- V2Te3 [R-3c]: HISS largest spin moment on one atom 2.469 μB
- CsPbTlCl6 (11-20) [P312, No. 149], 10.8 Å thick: PBEsol calculated band gap 2.19 eV
- MnCoNi2 [P4/mmm]: PBEsol elastic constant C33 342.0 GPa, elastic constant C44 157.8 GPa, largest spin moment on one atom 2.593 μB, Poisson's ratio (Hill average) 0.260
- Na2LiIrCl6 [R3, No. 146], neutral Cu interstitial defect, 40-atom supercell: r2SCAN calculated gap between filled and empty levels 0.000 eV
- Ca4PoTe3 [Pm-3m, No. 221]: WC hole mass (harmonic mean over directions) 0.286 m_e
- rock salt tin(II) selenide [Fm-3m, No. 225], Sn-site Nb, 25% Nb doping: r2SCAN calculated gap between filled and empty levels 0.000 eV
- Y2AgGa9 [P4/mmm]: r2SCAN density of states within about 0.4 eV of the Fermi level 0.280 states/eV per atom
- Cs2PbCl2IBr [Fmm2, No. 42]: WC (remark: doubtful: it includes the strain energy of another functional's geometry) energy of mixing from Cs2PbCl2Br2 and Cs2PbCl2I2 in the I4/mmm structure 1.864 meV/atom
- Yb6O6Se2S [P-31m]: LAK hole mass (harmonic mean over directions) 0.744 m_e, median energy of the optical transitions 7.998 eV
- Ti2NbCN2 (110) [I4mm, No. 107], 4.3 Å thick: HSE12+SOC density of states within about 0.2 eV of the Fermi level 0.226 states/eV per atom
- Mn2Hg5 (100) [P4/mbm, No. 127], 4.9 Å thick: MACE-MPA-0 (machine-learned potential) surface energy 0.33 J/m²
- cubic BZO, Zr-site Zn, 1 of 8 replaced: r2SCAN (remark: doubtful) net spin moment of the cell 1.845 μB, largest spin moment on one atom 0.192 μB
- FePt2Ni (100) [I-4m2, No. 119], 7.4 Å thick: PBEsol density of states within about 0.2 eV of the Fermi level 1.139 states/eV per atom, spin polarisation near the Fermi level -45.87 %, largest spin moment on one atom 3.185 μB
- Cu2I3 [Cc, No. 9], Cu-site Zn (site 2 of 2), 1 of 12 replaced: r2SCAN lattice constant a 7.284 Å, lattice constant b 12.66 Å, lattice constant c 7.219 Å, mean distance from the doped site to its 4 nearest neighbours 2.628 Å, change in volume per atom 1.233 %
- Ti2Al [Pnma], (100) surface, 10.2 Å film: MS-B86bl work function 3.59 eV
- W5Mo [C2/m, No. 12]: HSE06 (remark: doubtful: it includes the strain energy of another functional's geometry) formation energy 0.00 eV per atom
- Sc2Cu6Ge [C2/m, No. 12]: LDA (remark: doubtful: it includes the strain energy of another functional's geometry) formation energy -0.22 eV per atom
- Hf2GaC (11-20) [R-3m, No. 166], 6.5 Å thick: PBEsol work function 3.36 eV
- TiTaO4 [P2/c, No. 13]: PBEsol+SOC density of states within about 0.4 eV of the Fermi level 0.422 states/eV per atom, largest spin moment on one atom 0.759 μB, largest orbital moment on one atom, in size 0.021 μB
- ZrNbCN [P3m1, No. 156], Zr-site Hf (site 3 of 3), 1 of 12 replaced: PBEsol density of states within about 0.4 eV of the Fermi level 0.286 states/eV per atom
- RbKAuSb [Amm2, No. 38], Au-site Ni, 1 of 8 replaced: DD-RSH-CAM net spin moment of the cell 1 μB, largest spin moment on one atom 1.029 μB
- KCaAs (100) [P4/nmm, No. 129], 10.1 Å thick: LDA electron affinity 2.58 eV
- FeRh2Pt [I-4m2, No. 119]: LDA density of states within about 0.2 eV of the Fermi level 1.309 states/eV per atom, mean Fermi velocity 2.650 10⁵ m/s, spin polarisation near the Fermi level -1.28 %, largest spin moment on one atom 2.850 μB
- FeCoNi3 [Cm, No. 8]: MEAM (force field) volume 11.2 Å³ per atom